DFT (PBEsol) run on RhCaSi [P4/nmm, no. 129], Ni_Si, 1 in 8 finished: density of electronic states g(E) within roughly 0.4 eV on either side of the Fermi level = 0.491 states/eV per atom
PET-OMat-S (machine-learned potential) run on Cd3HgSe3S [Amm2] finished: volume = 29.2 A^3/atom